r2SCAN predicts that Hf2Fe5GaB2 in Pbam, orthorhombic has a log moment slope with log volume of 2.54 and a hydrostatic bulk modulus of 159 GPa. r2SCAN gives NiPt4Zn3 in I4/mmm a log moment slope with log volume of 1.04 and a hydrostatic bulk modulus of 203 GPa.